Calculated properties

With r²SCAN, we obtain for Pd7Cu3 [C2/m] a lattice constant a of 13.87 Å, a lattice constant b of 3.815 Å and a lattice constant c of 5.396 Å.

With GGA-PBEsol, we obtain for a (100) film of In8Al (about 10 Å thick) a lattice constant a of 4.329 Å, a lattice constant b of 10.13 Å, a mean distance to the nearest neighbour of 3.068 Å and a height between the outermost atoms of 8.201 Å.

Calculations on Cl substituting for O (site 1 of 3) in TbAl3B4O12 [R32] (1 in 24) with GGA-PBEsol yield a lattice constant a of 9.493 Å, a lattice constant c of 7.332 Å, a mean distance from the doped site to its nearest neighbour of 1.836 Å and a change in volume per atom of 4.573 %.

With r²SCAN, we obtain for HfTi2NbN4 [P4mm] a lattice constant a of 3.093 Å and a lattice constant c of 8.715 Å.

With GGA-PBEsol, we obtain for Ga(Al) (next to 9 Al and 3 Cr) in γ2-Cr5Al8 (1 of 16 replaced) a lattice constant a of 12.74 Å, a lattice constant c of 7.700 Å, a mean distance from the doped site to its 12 nearest neighbours of 2.646 Å and a change in volume per atom of 0.074 %.

Calculations on Y(In) in orthorhombic LaInO3 [No. 62] (1 of 8 replaced) with HSE yield a lattice constant a of 5.958 Å, a lattice constant b of 8.281 Å, a lattice constant c of 5.733 Å, a mean distance from the doped site to its 6 nearest neighbours of 2.228 Å and a change in volume per atom of 1.065 %.

With r²SCAN, we obtain for Sr(Ba) in BaMgAg2In2 [No. 12] (1 of 4 replaced) a lattice constant a of 8.249 Å, a lattice constant b of 4.771 Å, a lattice constant c of 7.996 Å, a mean distance from the doped site to its 14 nearest neighbours of 3.764 Å and a change in volume per atom of -1.567 %.

With r²SCAN, we obtain for In(Mo) (3-fold site) in HfMoCN [No. 157] (1 of 9 replaced) a lattice constant a of 5.318 Å, a lattice constant c of 5.908 Å, a mean distance from the doped site to its 3 nearest neighbours of 2.199 Å and a change in volume per atom of 1.142 %.

Calculations on Br substituting for Cl (site 2 of 3) in beta-Y2NCl3 [C2/m] (1 in 18) with r²SCAN yield a lattice constant a of 16.07 Å, a lattice constant b of 3.824 Å, a lattice constant c of 10.67 Å, a mean distance from the doped site to its 3 nearest neighbours of 2.927 Å and a change in volume per atom of 2.170 %.

Calculations on Zn(Ag) in AgNCO [No. 63] (with 12.5% zinc) with r2SCAN+D3(BJ) yield a lattice constant a of 3.381 Å, a lattice constant b of 10.81 Å, a lattice constant c of 6.143 Å, a mean distance from the doped site to its 2 nearest neighbours of 1.979 Å and a change in volume per atom of -4.723 %.

Calculations on NpAsTe [No. 129] with GGA-PBEsol yield a lattice constant a of 4.056 Å, a lattice constant c of 8.683 Å, a density of 10.22 g/cm³, a mean distance to the nearest neighbour of 2.964 Å and a shortest distance between two atoms of 2.868 Å. In experiments on it, a = 4.23, c = 8.982 Å (ZrSiS type).

Calculations on Ni(Co) in Hf2CoGe2 [No. 65] (1 of 6 replaced) with r²SCAN yield a lattice constant a of 8.830 Å, a lattice constant b of 8.829 Å, a lattice constant c of 4.181 Å, a mean distance from the doped site to its 4 nearest neighbours of 2.429 Å and a change in volume per atom of 0.192 %.

With r²SCAN, we obtain for zinc-blende SiGe a lattice constant a of 5.545 Å.

Calculations on cubic Laves phase YbIr2 with r²SCAN (remark: doubtful: two programs disagree under PBEsol) yield a lattice constant a of 7.471 Å, a mean distance to the nearest neighbour of 2.793 Å and a mean distance from Ir to its 6 nearest neighbours of 2.642 Å. When YbIr2 (Fd-3m) is measured, a = 7.477 Å (MgCu2 type (C15)).

Calculations on Pb(Cd) (site 1 of 3) in Cd4S3Se [No. 31] (1 of 16 replaced) with r²SCAN yield a lattice constant a of 8.484 Å, a lattice constant b of 7.383 Å, a lattice constant c of 6.833 Å, a mean distance from the doped site to its 4 nearest neighbours of 2.846 Å and a change in volume per atom of 2.036 %.

Calculations on Ni(Ge) in Sc3GeTe2 [No. 15] (1 of 6 replaced) with r²SCAN yield a lattice constant a of 7.145 Å, a lattice constant b of 12.19 Å, a lattice constant c of 7.020 Å, a mean distance from the doped site to its 6 nearest neighbours of 2.576 Å and a change in volume per atom of -0.261 %.

Calculations on Cd4HgZn2S7 [Cm] with r²SCAN yield a lattice constant a of 13.49 Å, a lattice constant b of 4.040 Å and a lattice constant c of 12.20 Å.

Calculations on Zr4Ti2NbN7 [No. 166] with r²SCAN yield a lattice constant a of 3.158 Å and a lattice constant c of 54.14 Å.

With r²SCAN, we obtain for Se(C) (next to 3 Hf and 3 W) in Hf2WTiC4 [No. 160] (1 of 16 replaced) a lattice constant a of 3.226 Å, a lattice constant c of 31.43 Å, a mean distance from the doped site to its 6 nearest neighbours of 2.520 Å and a change in volume per atom of 4.386 %.

Calculations on Mg5Zn4 [No. 139] with r²SCAN yield a lattice constant a of 8.743 Å and a lattice constant c of 4.225 Å.

With r²SCAN, we obtain for S substituting for O in Li3SrNb4O12 [Im-3] (1 in 24) a lattice constant a of 7.747 Å, a mean distance from the doped site to its 3 nearest neighbours of 2.342 Å and a change in volume per atom of 3.914 %.

With r²SCAN, we obtain for W(Nb) in ZrNbMn2 [No. 225] (1 of 8 replaced) a lattice constant a of 6.213 Å, a mean distance from the doped site to its 8 nearest neighbours of 2.654 Å and a change in volume per atom of -0.774 %.

Calculations on Zn substituting for Tl in DyTl3 [Pm-3m] (1 in 24) with GGA-PBEsol yield a lattice constant a of 4.677 Å, a mean distance from the doped site to its 12 nearest neighbours of 3.252 Å and a change in volume per atom of -0.981 %.

With r²SCAN, we obtain for Sc3SiSe2 [No. 71] a lattice constant a of 3.860 Å, a lattice constant b of 5.443 Å, a lattice constant c of 11.71 Å, a density of 4.332 g/cm³, a mean distance to the nearest neighbour of 2.691 Å and a shortest distance between two atoms of 2.657 Å.